O interstitial at the asymmetric Σ27 (1 -4 1)/(-11 -4 5) grain boundary in fcc Cu (35.4° misorientation), site ranked 2 of 91 from the most stable by a learned potential, 1.23 solute atoms per nm² by RPBE (remark: not checked against measurements) => energy change on moving the solute from its most stable site in bulk Cu to this site (negative if bound) -1.12 eV